Computed values

* indium(III) phosphide (InP), Mg-P pair (MgIn–PIn), charge 0, spin 1/2, about C1 symmetry, nucleus: Mg with 4 P at 2.50 to 2.64 Å, part of the defect, 4.78 Å from the atom with the most spin: DD-PBE0 on HSE06 geometries quadrupole coupling eQVzz/h of ²⁵Mg 4.87 MHz, net spin on the atom (in its Voronoi cell) 0.001 electrons
* surface reaction NH3* + F* ⟶ NH2* + HF* over a ZrSi2(021) slab with Si termination, in the c < a < b axis setting: optB88-vdW//rev-vdW-DF2 (remark: not checked against measurements) reaction energy (each species adsorbed separately) 0.56 eV
* rutile stannic oxide in P42/mnm, substitutional Zn impurity at the Sn site (ZnSn), charge +1, spin 3/2, about Cs symmetry, nucleus: Sn with 6 O at 2.00 to 2.16 Å, 2.16 Å from the atom with the most spin, mean of 2 alike: PBEsol on HSE06 geometries (remark: a lower, rearranged state exists; not a gapped ground state in this method) net spin on the atom (in its Voronoi cell) -0.007 electrons
* SiO2(101) (α-cristobalite, 4.9 single silanols/nm²), band of the Mo-O stretch of O bonded to Mo and Si (mixed with the Si-O stretch of O bonded to Mo and Si; bend of OH bonded to Si; one mode per cell) at the reacting site before the step O-MoCl4* + BEt3 → O-MoEtCl3* + BEt2Cl (earlier: MoCl5 binds at O-H and loses Cl as HCl), 1.6 nm² supercell: r2SCAN+rVV10 mean length of the stretching bonds 1.791 Å, Cartesian force constant between the bond's two atoms (along the bond) 28.7 eV/Å², share of the named motion in the band 32 %
* IGZO (ZnInGaO4) in R3m, substitutional Ir impurity at the Zn site (IrZn), ordered model, q = +3, n_def = 1×10²⁰ cm⁻³, without phonon-carrier scattering: HSE06 (partly with r2SCAN force constants) + T-matrix and Boltzmann transport (remark: the same calculation in r2SCAN missed its lab check on dopants that give free carriers; the defect's scattering is probably a little low; the real, disordered material conducts heat much less well) mean phonon-defect scattering rate (0.5 THz) 0.061 ns⁻¹, mean phonon-defect scattering rate (1 THz) 1.3 ns⁻¹, mean phonon-defect scattering rate (1.5 THz) 10 ns⁻¹, mean phonon-defect scattering rate (2 THz) 67 ns⁻¹, mean phonon-defect scattering rate (3 THz) 98 ns⁻¹, mean phonon-defect scattering rate (4 THz) 140 ns⁻¹
* Si(111), with one OH on each top Si atom, etch step (*Si)3Si(OH) + HCl(g) → (*Si)2SiCl(OH) + *SiH (HCl breaking the Si-Si back bond), 1.15 nm² cell: r2SCAN+rVV10 (remark: not checked against measurements) reaction energy (from the separated reactants to the product) -0.20 eV, reaction energy (from the separated reactants to the product, at the best site found) -0.42 eV
* Zn7MgSe8 in F-43m, interstitial Mo atom (Mo_i), ordered alloy: r2SCAN with HSE06 band edges (remark: a lower state may be missing; less sure for a partly filled d or f shell; the host's gap may be too narrow) transition level above valence band (+2/+1) 1.38 eV, transition level below conduction band (+2/+1) 1.11 eV, transition level above valence band (+1/0) 2.17 eV, transition level below conduction band (+1/0) 0.33 eV
* monoclinic arsenic(III) selenide, substitutional Ag impurity at the As site (AgAs), occupying 4e with 3 Se neighbours at an average 2.42 Å: DD-RSH-CAM distance from the Ag atom to its nearest neighbour, Se (charge +2) 2.63 Å, displacement of the Ag atom from the lattice site (charge +2) 2.05 Å, distance from the Ag atom to its nearest neighbour, Se (charge 0) 2.64 Å, displacement of the Ag atom from the lattice site (charge 0) 1.12 Å, distance from the Ag atom to its nearest neighbour, Se (charge -2) 2.60 Å, displacement of the Ag atom from the lattice site (charge -2) 0.15 Å
* niobium disilicide (NbSi2) in P6222, Sn diffusion via vacancies, substituting for Si, as a complex with a vacant Si site: r2SCAN (remark: not checked against measurements; activation energies built on it missed their lab check) migration barrier (along [1-10]) 1.01 eV, upper bound on the migration barrier (in all three dimensions) 1.04 eV, top of the highest hop in which the guest moves (above the lowest guest-vacancy pair) 0.73 eV
* SiH4 on the Ni-terminated (100) surface of δ-Ni2Si (axes b < a < c) bearing 2.9 CH2CHCH2 species per nm², 1.05 nm² surface supercell: rev-vdW-DF2 (remark: this method missed its lab check on clean surfaces; the layer rearranges into a higher form than its reference, and a lower one may exist) adsorption energy (negative if bound) -1.27 eV, change in adsorption energy from the clean surface (positive if weaker) 0.43 eV
* Cl-doped Σ3 (111)[1-10] symmetric tilt grain boundary in bcc W, replacing W at the most open boundary site, coverage of one solute atom per 0.70 nm²: r2SCAN (remark: this method missed its lab check; the solute relaxes over 1 Å off that site) segregation energy from a substitutional site in bulk W (negative if bound) -2.00 eV
* HfZrO4 in Pc, Al on Zr's site next to Y on Hf's site, polar orthorhombic phase, Hf and Zr in alternate (001) planes, charge -1, spin 1/2, about C1 symmetry, nucleus: O with 1 Al at 1.92 Å, 1 Zr at 2.40 Å and 1 Y at 2.43 Å, with the most spin: HSE06 (remark: this charge is never the stable one) net p spin on the atom (in its PAW sphere) 0.666 electrons
* HfO2(-111) (monoclinic, hydroxylated, terminal OH 2.3/nm², bridging OH 2.3/nm²), band of the antisymmetric Hf-O stretch of O bonded to three Hf and Mo (mixed with the antisymmetric Mo-F stretch of F bonded to Hf and Mo; the lower in wavenumber of 2 such; one mode per cell) at the reacting site after the step O-H* + MoF6 → O-MoF5* + HF, 1.3 nm² supercell: rev-vdW-DF2 (remark: not checked against measurements; other bonds also changed, which the equation doesn't show; the product may have lower forms; less sure, as it couples to atoms that were held) infrared intensity (per cell, field normal to the surface) 0.8 km/mol
* Al(CH3)3(a) → Al(CH3)2(a) + CH3(a) on Al-terminated Al3Ti(110) with 3.6 adsorbed N(CH3)2 per nm², 1.4 nm² surface supercell: rev-vdW-DF2 (remark: this method missed its lab check on clean surfaces' barriers; an adsorbed state may be short-lived; it may split as it lands; the layer rearranges into a higher form than its reference, and a lower one may exist; the barrier may be far too high, as the top wasn't joined to the reactant; no saddle, as the path falls straight to the products; further bonds break past the saddle) energy of the proposed path's top above the adsorbed reactant 1.00 eV
* hexagonal lanthanum(III) oxide, Si-vacancy pair (SiLa–VO), charge 0, spin 1/2, on the O site with 4 La at a mean 2.39 Å, about Cs symmetry, nucleus: La with 6 O at 2.38 to 2.76 Å, with the most spin, mean of 2 alike: HSE06 (remark: hardly checked against measurements for such a metal; this charge is never the stable one; the orbital term is left out, and may be large; the isotropic part lacks core polarization) principal ¹³⁹La hyperfine value (smallest in size) 101 MHz, principal ¹³⁹La hyperfine value (middle in size) 106 MHz, principal ¹³⁹La hyperfine value (largest in size) 155 MHz
* alpha-aluminium oxide in R-3c, N-Cu pair (N_O–Cu_i), charge +2, spin 1, about C1 symmetry, nucleus: Cu with 5 O at 1.93 to 2.01 Å, 1 N at 1.94 Å and 2 Al at 2.26 to 2.28 Å, part of the defect and with the most spin: HSE06 (remark: not checked against measurements) quadrupole coupling eQVzz/h of ⁶³Cu 68.1 MHz, field-gradient asymmetry η 0.06